LaVOTe2 [C2/m, monoclinic] by r2SCAN => E_form -1.9 eV per atom
AgSn4Te5 [I4/mmm, tetragonal] by r2SCAN+rVV10 => E_form -0.2 eV per atom
Ti5Fe4Ga [P4/mmm, tetragonal] by r2SCAN => E_form -0.3 eV per atom
YMgSi [Pnma, orthorhombic] by r2SCAN => E_form -0.6 eV per atom
Sc2PdAu [Fm-3m] by r2SCAN => E_form -0.9 eV per atom
RbPa2SbS8 [Cm, monoclinic] by r2SCAN+rVV10 => E_form -1.3 eV per atom
RbCe(CO3)2 [C2/c, monoclinic] by r2SCAN+U => E_form -2.4 eV per atom
CsTmS2 [P63/mmc, hexagonal] by r2SCAN+rVV10 => E_form -2.2 eV per atom
Th2Cd3Sn3 [Pmmm, orthorhombic] by r2SCAN => E_form -0.4 eV per atom
BaPt2O4 [I41/a, tetragonal] by r2SCAN => E_form -1.4 eV per atom
La3Pd5 [Cmcm, orthorhombic] by r2SCAN => E_form -0.8 eV per atom
RbNaInI3 [P21/m] by r2SCAN+rVV10 => E_form -1.2 eV per atom